Simulation summary

DFT-HSE06 gives an interstitial Fe atom neighboring an interstitial H atom in diamond cubic elemental silicon (charge +2, spin 3/2, about Cs symmetry, nucleus: Si with 1 H at 1.59 Å, 3 Si at 2.34 to 2.41 Å and 1 Fe at 2.47 Å, 2.47 Å from the atom with the most spin) (remark: rough, as it's sensitive to the k-mesh; the isotropic part lacks core polarization) an isotropic ²⁹Si hyperfine coupling a of -6.13 MHz and an axial ²⁹Si hyperfine coupling b (A∥ = a + 2b) of -3.08 MHz.
r²SCAN on HSE06 geometries gives a Si-on-C antisite in 4H-carborundum (4H polytype, charge +1, spin 1/2, on the quasi-cubic site of C, about C1 symmetry, nucleus: Si with 3 C at 1.85 to 1.88 Å and 1 Si at 2.20 Å, 2.2 Å from the atom with the most spin) (remark: the isotropic part lacks core polarization) an isotropic ²⁹Si hyperfine coupling a of -5.37 MHz and an axial ²⁹Si hyperfine coupling b (A∥ = a + 2b) of -12.5 MHz.
PBEsol on HSE06 geometries predicts that Al replacing Si neighboring N replacing O in alpha-quartz silicon(IV) oxide (charge +1, spin 1/2, about C1 symmetry, nucleus: Si with 4 O at 1.58 to 1.73 Å, 2.84 Å from the atom with the most spin) (remark: the isotropic part lacks core polarization) has an isotropic ²⁹Si hyperfine coupling a of 7.93 MHz and an axial ²⁹Si hyperfine coupling b (A∥ = a + 2b) of -0.50 MHz.